First-principles data

compound	system	method	remark	result
amorphous InGaZnO₄	Ga atom (bonded to 4 O; 3.01 Å from the defect) at interstitial H (charge -1; as H on metal; nearest metals Zn at 1.7 Å, Zn at 1.8 Å, Ga at 3.0 Å, Ga at 3.0 Å and Zn at 3.2 Å)	HSE06 on r2SCAN geometries	such values missed their lab check; a learned potential made the glass; usually not the lowest form at this charge	⁷¹Ga NMR quadrupolar coupling parameter C_Q -23.9 MHz
a-InGaZnO (In:Ga:Zn = 2:3:1)	Ga atom (bonded to 4 O; 2.50 Å from the defect) at interstitial H (charge -1; as a hydroxyl; nearest metals Ga at 2.5 Å, In at 2.5 Å, Ga at 2.6 Å, Ga at 3.0 Å and Ga at 3.0 Å)	LAK on r2SCAN geometries	such values missed their lab check; a learned potential made the glass; it may ionize in a larger cell; metals trap two of the electrons, and in HSE06 such forms are almost never as stable as charge +1	⁷¹Ga NMR quadrupolar coupling parameter C_Q 22.0 MHz
a-InGaZnO (In:Ga:Zn = 2:2:1)	Ga atom (with a share of the trapped electrons; neighbours O at 1.83, 1.92 and 1.93 Å; nearest metal In at 2.58 Å; 2.47 Å from the defect) at interstitial H (charge -1; as a hydroxyl; nearest metals Zn at 2.4 Å, Ga at 2.5 Å, In at 2.5 Å, In at 3.0 Å and Ga at 3.2 Å)	HSE06 on r2SCAN geometries	such values missed their lab check; a learned potential made the glass; it may ionize in a larger cell; metals trap two of the electrons, and in HSE06 such forms are almost never as stable as charge +1; the sign means little, as η is near 1	⁷¹Ga NMR quadrupolar coupling parameter C_Q 23.2 MHz; EFG asymmetry parameter η 0.88
amorphous Ga₂O₃	Ga atom (bonded to 5 O; 3.70 Å from the defect) at interstitial H (charge -1; as H on metal; nearest metals Ga at 1.6 Å, Ga at 2.1 Å, Ga at 2.8 Å, Ga at 2.8 Å and Ga at 3.5 Å)	r2SCAN	such values missed their lab check; a learned potential made the glass; usually not the lowest form at this charge	⁷¹Ga NMR quadrupolar coupling parameter C_Q -24.0 MHz; EFG asymmetry parameter η 0.16
a-InGaZnO (In:Ga:Zn = 1:2:1)	Ga atom (bonded to 5 O at 1.87 to 2.17 Å), defect-free quenched configuration #1	r2SCAN with semicore states	such values missed their lab check; a learned potential made the glass	⁷¹Ga NMR quadrupolar coupling parameter C_Q 6.9 MHz
amorphous In-Ga-Zn oxide (In:Ga:Zn = 1:3:2)	Ga atom (bonded to 5 O; to 4 O without the defect; 3.92 Å from the defect) at an O vacancy holding one H (charge -1; as H on metal; the missing O was bonded to 1 In, 1 Ga and 1 Zn; nearest metals Zn at 1.5 Å, Ga at 1.6 Å, In at 2.4 Å, Ga at 3.1 Å and Zn at 3.3 Å)	LAK on r2SCAN geometries	such values missed their lab check; a learned potential made the glass; the structure isn't a minimum in HSE06; metals trap two of the electrons, and in HSE06 such forms are almost never as stable as charge +1; the sign means little, as η is near 1	⁷¹Ga NMR quadrupolar coupling parameter C_Q 9.0 MHz
amorphous gallium zinc oxide with an atomic Ga:Zn ratio of 5:1	Ga atom (bonded to 4 O; 3.23 Å from the defect) at an O vacancy holding one H (charge -1; as H on metal; the missing O was bonded to 2 Ga and 1 Zn; nearest metals Ga at 1.2 Å, Ga at 1.8 Å, Zn at 2.5 Å, Ga at 3.3 Å and Ga at 3.3 Å)	HSE06 on r2SCAN geometries	such values missed their lab check; a learned potential made the glass; metals trap two of the electrons, and in HSE06 such forms are almost never as stable as charge +1; the sign means little, as η is near 1	⁷¹Ga NMR quadrupolar coupling parameter C_Q 12.0 MHz
a-InGaZnO (In:Ga:Zn = 2:1:1)	Ga atom (bonded to 4 O at 1.76 to 1.88 Å), defect-free quenched configuration #7	LAK on r2SCAN geometries	such values missed their lab check; a learned potential made the glass	⁷¹Ga NMR quadrupolar coupling parameter C_Q -22.8 MHz
amorphous In-Ga-Zn oxide (In:Ga:Zn = 4:2:3)	Ga atom (bonded to 5 O; 3.50 Å from the defect) at an O vacancy holding one H (charge +1; as H on metal; the missing O was bonded to 3 In; nearest metals In at 2.0 Å, In at 2.2 Å, In at 2.2 Å, Ga at 3.0 Å and Zn at 3.1 Å)	r2SCAN	such values missed their lab check; a learned potential made the glass	⁷¹Ga NMR quadrupolar coupling parameter C_Q 12.7 MHz; EFG asymmetry parameter η 0.42
a-InGaZnO (In:Ga:Zn = 2:1:2)	Ga atom (bonded to 4 O; 3.91 Å from the defect) at an O vacancy holding one H (charge +1; as H on metal; the missing O was bonded to 2 In and 2 Zn; nearest metals In at 2.1 Å, In at 2.3 Å, Zn at 2.5 Å, Zn at 3.1 Å and In at 3.7 Å)	LAK on r2SCAN geometries	such values missed their lab check; a learned potential made the glass	⁷¹Ga NMR quadrupolar coupling parameter C_Q -25.1 MHz
amorphous indium gallium oxide with an atomic In:Ga ratio of 1:5	Ga atom (bonded to 4 O; 3.99 Å from the defect) at an O vacancy holding one H (charge +1; as H on metal; the missing O was bonded to 3 Ga; nearest metals Ga at 1.8 Å, Ga at 2.2 Å, Ga at 2.3 Å, Ga at 2.8 Å and Ga at 3.4 Å)	LAK on r2SCAN geometries	such values missed their lab check; a learned potential made the glass	⁷¹Ga NMR quadrupolar coupling parameter C_Q -12.6 MHz
amorphous In-Ga oxide (In:Ga = 3:1)	Ga atom (bonded to 4 O; 3.49 Å from the defect) at an O vacancy (charge +2; the missing O was bonded to 3 In and 1 Ga; nearest metals In at 2.4 Å, In at 2.4 Å, In at 2.7 Å, Ga at 3.0 Å and Ga at 3.5 Å)	r2SCAN	such values missed their lab check; a learned potential made the glass; includes a lasting rearrangement of the glass	⁷¹Ga NMR quadrupolar coupling parameter C_Q 17.0 MHz; EFG asymmetry parameter η 0.60
amorphous indium gallium oxide with an atomic In:Ga ratio of 1:1	Ga atom (bonded to 4 O; 3.40 Å from the defect) at an O vacancy (charge 0; the missing O was bonded to 3 In; nearest metals In at 1.7 Å, In at 1.9 Å, In at 2.6 Å, Ga at 3.4 Å and Ga at 3.5 Å)	LAK on r2SCAN geometries	such values missed their lab check; a learned potential made the glass	⁷¹Ga NMR quadrupolar coupling parameter C_Q 20.6 MHz
amorphous gallium zinc oxide with an atomic Ga:Zn ratio of 1:1	Ga atom (bonded to 5 O at 1.86 to 2.11 Å), defect-free quenched configuration #1	LAK on r2SCAN geometries	such values missed their lab check; a learned potential made the glass	⁷¹Ga NMR quadrupolar coupling parameter C_Q -11.4 MHz
a-InGaZnO (In:Ga:Zn = 1:1:4)	Ga atom (neighbours O at 1.81, 1.87 and 1.89 Å; H at 1.53 Å; nearest metal Ga at 3.04 Å; 1.53 Å from the defect) at interstitial H (charge -1; as H on metal; nearest metals Ga at 1.5 Å, In at 2.3 Å, Zn at 2.5 Å, Zn at 2.5 Å and Zn at 3.1 Å)	HSE06 on r2SCAN geometries	such values missed their lab check; a learned potential made the glass; usually not the lowest form at this charge; includes a lasting rearrangement of the glass	⁷¹Ga NMR quadrupolar coupling parameter C_Q -20.9 MHz; EFG asymmetry parameter η 0.25
a-InGaZnO (In:Ga:Zn = 2:1:3)	Ga atom (neighbours O at 1.81, 1.84 and 1.87 Å; H at 1.58 Å; nearest metal Zn at 2.93 Å; 1.58 Å from the defect) at interstitial H (charge -1; as H on metal; nearest metals Ga at 1.6 Å, Ga at 2.0 Å, Zn at 2.6 Å, Zn at 3.1 Å and In at 3.3 Å)	HSE06 on r2SCAN geometries	such values missed their lab check; a learned potential made the glass; usually not the lowest form at this charge	⁷¹Ga NMR quadrupolar coupling parameter C_Q 8.6 MHz; EFG asymmetry parameter η 0.55